Computed values

Task: estimate the DFT (PBE) result for the P_Te defect in zinc blende CdTe in F-43m (sublattice concentration 1/16).
Answer: energy of substitution 1.5 eV